BaSc2Pt2 (space group I4/mmm, no. 139) / r²SCAN+SOC / electronic DOS in a window of about ±0.4 eV centered on the Fermi energy: 0.733 states/eV per atom
Nb8RuAl3C4 (space group Imm2, no. 44), neutral vacant C site (Va_C) (site 2 of 2), 32 atoms per supercell / r²SCAN+SOC / electronic DOS in a window of about ±0.4 eV centered on the Fermi energy: 0.477 states/eV per atom
In4BiSb3S8 (space group R-3m, no. 166) / GGA-PBEsol / electronic DOS in a window of about ±0.4 eV centered on the Fermi energy: 0.167 states/eV per atom
Ca3GeN (space group Pm-3m, no. 221), neutral vacant N site (Va_N), 35 atoms per supercell / vdW-DF3-opt2 / electronic DOS in a window of about ±0.4 eV centered on the Fermi energy: 0.638 states/eV per atom